DFT results

When cubic IrZrMg$_2$ (space group F$\bar{4}$3m) is calculated with r²SCAN, the calculated band gap is 0.00 eV.
When cubic Ga$_8$Zn$_3$ (space group Pm$\bar{3}$m) is calculated with r²SCAN, the calculated band gap is 0.00 eV.
When orthorhombic K$_2$S$_3$ (space group Cmc2$_1$) is calculated with HSE, the calculated band gap is 2.36 eV.
We ran HSE on WMo2Te2Se2S2 (space group P3m1) and found that its calculated band gap is 0.14 eV.